* clean W(110), reaction [C5H7O2]* + Mo(C6H6)2 → [C5H7O2]Mo(C6H6)* + C6H6 at a full inhibitor layer of acetylacetone (enol) (bound by Hacac → C5H7O2* + ½ H2; 2.7 per nm²), 1.48 nm² cell, gas at 10 Pa: transition-state theory on optB88-vdW//r2SCAN+rVV10 (remark: not checked against measurements; from a constrained structure, not a true saddle; with estimated vibrations) Arrhenius activation energy for reaction from the adsorbed state (250 °C) 1.88 eV, lg(k/s⁻¹) for the reaction starting from the adsorbed state, 250 °C -7.1
* amorphous SiO2 with 4.1 OH per nm², reaction O-H* + Hf(NMe2)4 → O-Hf(NMe2)3* + HNMe2 (Hf(NMe2)4 = tetrakis(dimethylamido)hafnium) at a full inhibitor layer of butyl(dimethylamino)dimethylsilane (bound by SiMe2(nBu)(NMe2) + H* → SiC6H15* + C2H7N; 2.1 per nm²), less one molecule per cell,, 1.45 nm² cell, gas at 10 Pa: transition-state theory on HSE06-D3(BJ)//r2SCAN+rVV10 (remark: not checked against measurements; from a constrained structure, not a true saddle; one patch of a glass that a learned potential made; the slab has a lower form; with estimated vibrations) Arrhenius activation energy for reaction from the adsorbed state (250 °C) 0.17 eV, lg(k/s⁻¹) for the reaction starting from the adsorbed state, 250 °C 8.2, log10 kr (reverse reaction, kr in s⁻¹) at 250 °C 3.1, log10 of the reactive sticking coefficient at 250 °C -0.5
* bare Ru(0001), reaction Ru(EtCp)2 → C14H17Ru* + H* (by C-H scission; Ru(EtCp)2 = bis(ethylcyclopentadienyl)ruthenium) at a full inhibitor layer of 2,2,6,6-tetramethyl-3,5-heptanedione (enol) (bound by Hthd → C11H19O2* + ½ H2; 1.9 per nm²), 1.57 nm² cell, gas at 10 Pa: transition-state theory on rev-vdW-DF2//r2SCAN+rVV10 (remark: not checked against measurements; an unconfirmed saddle; with estimated vibrations) Arrhenius activation energy for reaction from the adsorbed state (250 °C) 1.51 eV, lg(k/s⁻¹) for the reaction starting from the adsorbed state, 250 °C -1.7, log10 kr (reverse reaction, kr in s⁻¹) at 250 °C 13.0, log10 of the reactive sticking coefficient at 250 °C -16.0
* amorphous Si3N4 with surface densities of 4.3 NH2 and 4.3 NH per nm², reaction N-H* + Hf(NEtMe)4 → N-Hf(NEtMe)3* + HNEtMe (Hf(NEtMe)4 = tetrakis(ethylmethylamido)hafnium) at a full inhibitor layer of acetic acid (bound by AcOH + NH2* → C2H3O2* + NH3; 4.3 per nm²), 1.16 nm² cell, gas at 10 Pa: transition-state theory on optB88-vdW//r2SCAN+rVV10 (remark: not checked against measurements; crowded by its periodic images; its edge-sharing tetrahedra may be unusually reactive; one patch of a glass that a learned potential made; the slab has a lower form; with estimated vibrations) Arrhenius activation energy for reaction from the adsorbed state (250 °C) 2.03 eV, lg(k/s⁻¹) for the reaction starting from the adsorbed state, 250 °C -9.7